Computed values

Formula & Space group & Functional & Calculated band gap [eV] \\
\hline
Mo2Sb2O11 & #155 & HSE06 & 4.63 \\